First-principles data

Q: What does DFT (PBEsol) give for a Se_O center in cubic SnZrBa₂O₆ in #225 (1 in 24)?
A: The substitution energy E_sub is 5.4 eV.